compound & symmetry & system & functional & result \\
\hline
TiW₂RuN₂ & No. 44 & - & r2SCAN+SOC & volume per atom 11.8 Å3/atom \\
Au2AsPO8 & C2 & +2.4% uniaxial strain along [010] & DD-RSH-CAM & calculated band gap 5.39 eV \\